Simulation summary

With mBJ, we obtain for Pb incorporated on the Bi sublattice in rhombohedral BiCsSe₂ [R3̄m] (1 in every 7 substituted) a total spin moment m_s of the cell of 1 μB and a largest local spin magnetic moment μ_spin of 0.102 μB. With PBEsol+D3(BJ), we obtain for trigonal ZnHg₅S₃Se₃ [P3m1] a computed HOMO-LUMO gap of 0.000 eV. Calculations on orthorhombic Mn₂La₃N₅ [Immm] with DFT (LDA) (remark: not the ground state) yield a computed E_gap of 0.00 eV. With HISS, we obtain for the (112̄0) surface of rhombohedral ordered Hg₀.₄Zn₀.₆Se₀.₂Te₀.₈ [R3m] (film thickness 6.5 Å) (remark: doubtful: it includes the strain energy of another functional's geometry) a surface energy of 0.26 J/m².